Calculated properties

## ScAl3N4 (Pm-3m), neutral N vacancy (next to 6 Al), 32-atom cell, from the pure elements
GGA-PBE results
ΔE_f: 5.3 eV

## Al2S3 (R-3c), neutral hydrogen at an interstitial site, 40-atom supercell, S-rich conditions
r2SCAN+D4 results
ΔE_f: 2.5 eV

## 2H-S2W, neutral sulfur vacancy, 24-atom supercell, S-rich conditions
PW91 results
remark: doubtful: it includes the strain energy of another functional's geometry
ΔE_f: 2.9 eV

## Ga4AlP5 (Cm), neutral P interstitial, 30-atom cell, from the pure elements
GGA-PBEsol results
remark: doubtful: it includes the strain energy of another functional's geometry
ΔE_f: 3.0 eV

## Ge5Si3 (P3m1), neutral silicon vacancy (site 1 of 3), 32-atom supercell, Ge-rich conditions
RPBE results
remark: doubtful: it includes the strain energy of another functional's geometry
ΔE_f: 1.9 eV

## GaMg2Ni3 (R-3m), neutral gallium vacancy, vs. pure elements, 24 atoms/cell
MACE-MPA-0 (machine-learned potential) results
ΔE_f: 2.3 eV

## C2TiZr (R-3m), neutral oxygen at an interstitial site, vs. pure elements, 28 atoms/cell
SevenNet-0 (machine-learned potential) results
ΔE_f: -0.1 eV

## Ba2O9SrTi3 (P4mm), neutral oxygen vacancy (site 4 of 6), vs. pure elements, 30 atoms/cell
AM05 results
remark: doubtful: it includes the strain energy of another functional's geometry
ΔE_f: 5.3 eV

## Sc6InN7 (Immm), neutral Sc vacancy (site 3 of 3), 28-atom cell, from the pure elements
revPBE results
remark: doubtful: it includes the strain energy of another functional's geometry
ΔE_f: 9.0 eV

## bcc Ta, neutral hydrogen at an interstitial site, vs. pure elements, 32 atoms/cell
r²SCAN results
ΔE_f: -0.5 eV

## TiCrC2 (R-3m), neutral Cr vacancy, 28-atom cell, from the pure elements
revTPSS results
remark: doubtful: it includes the strain energy of another functional's geometry
ΔE_f: 4.8 eV

## Hf2Ti3N5 (I4/mmm), neutral N vacancy (next to 1 Hf and 5 Ti), 50-atom cell, from the pure elements
r²SCAN results
ΔE_f: 3.0 eV